Simulation summary

[one-shot HSE06 on r²SCAN+rVV10 orbitals and geometries] free-standing HfO₂ slab (parent phase: polar orthorhombic Pca21, orientation: (100), cation layers: 6), polar axis c, 1×2 cell, bare, doped with 2 Dy for Hf and 1 O vacancy per 51 Å² cell, dopants in the outermost cation layer (remark: not checked against measurements; the doped film is only metastable): ΔE_sol per Dy, C-type Dy₂O₃ → m-HfO₂ = 0.150 eV per Dy